- ScInSe2 (space group R-3m): DFT-PBEsol volume per atom 24 Å³/atom
- TiTa3 (space group P4/nmm), on the lattice of TiV3: DFT-PBEsol (remark: doubtful) resistivity ρ at 300 K 38 μΩ·cm
- NbMoCN (space group R3m), at 5 GPa: DFT-r2SCAN (remark: without LO-TO splitting) maximum zone-center phonon frequency (no LO-TO splitting) 713 cm^-1
- NbIr5Al4 (space group P4/mmm): DFT-PBEsol volume per atom 14 Å³/atom
- Ta2CO (space group P-3m1): DFT-r2SCAN D(E) averaged from about 0.2 eV below to about 0.2 eV above EF 0.345 states/eV per atom
- HfNbCN (space group P4/mmm): PET-OMAD-S (machine-learned potential) E_f -1.3 eV/atom
- ordered Hg0.2Zn0.8Te (space group I-4m2), at 6 GPa: DFT-PBEsol (remark: without LO-TO splitting) maximum zone-center phonon frequency (no LO-TO splitting) 219 cm^-1
- LuNbO4 (space group Cmc21): MACE-MPA-0 (machine-learned potential) polycrystalline shear modulus in the Voigt-Reuss-Hill approximation 53.65 GPa, isotropic Young's modulus in the Voigt–Reuss–Hill (VRH) scheme 139.0 GPa, polycrystalline Poisson's ratio ν (Hill average) 0.295, longitudinal acoustic velocity (polycrystalline average) 5.210 km s⁻¹, vt (polycrystal) 2.807 km s⁻¹, Debye characteristic temperature from elastic data 391.9 K